Calculated properties

When ordered In₀.₅Sc₀.₅N [P3m1] (at 6 gigapascals) is calculated with PBE, the lattice constant a is 3.531 Å, the lattice constant c is 5.425 Å, the density is 5.324 g/cm³, the mean distance to the nearest neighbour is 2.104 Å and the mean distance from the Sc site to its 4 nearest neighbours is 2.096 Å. We ran PBE+rVV10L on a sheet of BiInSe3 (+3% biaxial strain in its plane) (remark: doubtful) and found that its electron affinity is 5.1 eV. We ran PBE on GaAl₂H₉ [P3̄m1] and found that its energy of formation is 0.1 eV per atom. We ran HSE06@PBE on AlAsS2Se2 [P-4] (+2% uniaxial strain along [110]) and found that its calculated band gap is 2.0 eV.